DFT results

We ran HSE06@PBE on GeSi2N4 (Pm) (-3% uniaxial strain along [001]) and found that its theoretical bandgap energy is 4.8 eV.